[HSE06 on r2SCAN geometries] a-InGaZnO₄ model prepared by cooling at 270 K/ps, In atom (with a share of the trapped electrons; neighbours O at 2.11, 2.18 and 2.23 Å; nearest metal In at 2.80 Å; 3.6 Å from the defect) at interstitial H (charge -1; as a hydroxyl; nearest metals Ga at 2.3 Å, Ga at 2.8 Å, In at 3.3 Å, In at 3.3 Å and In at 3.6 Å) (remark: such values missed their lab check, which had only other elements; a learned potential made the glass; metals trap two of the electrons, and in HSE06 such forms are almost never as stable as charge +1): quadrupole coupling C_Q of ¹¹⁵In = -316 MHz, field-gradient asymmetry η = 0.26